According to LAK on r2SCAN geometries, an O atom (bonded to 1 In and 3 Zn; 2.61 Å from the defect) at an O vacancy holding one H (charge -1; as H on metal; the missing O was bonded to 3 In; nearest metals In at 1.9 Å, In at 2.0 Å, In at 2.2 Å, Zn at 3.0 Å and In at 3.1 Å) in amorphous InGaZnO4 (remark: such values missed their lab check; a learned potential made the glass; it may ionize in a larger cell; metals trap two of the electrons, and in HSE06 such forms are almost never as stable as charge +1) has a ¹⁷O quadrupole coupling C_Q (eQV_zz/h) of -1.71 MHz.